First-principles data

crystal & space group & system & method & computed band gap [eV] \\
\hline
C$_{14}$H$_{10}$N$_{4}$S$_{4}$ & P-1, no. 2 & pressure: 1 GPa & HSE06+D3(BJ) & 0.0 \\
AgLa$_{2}$As$_{2}$O & C2/m, no. 12 & ε_[001] = +1.6%, uniaxial & DFT-HSE06 & 0.5 \\